DFT results

## H-covered Si(001)-2×1, reaction SiCl2(g) + H* → SiHCl2* (insertion in a surface bond) at a surface Ge atom next to Si, 2.36 nm² cell
r²SCAN+rVV10 results
d(Si-Ge) of the new bond, product: 2.38 Å
d(Si-H) of the new bond, product: 1.48 Å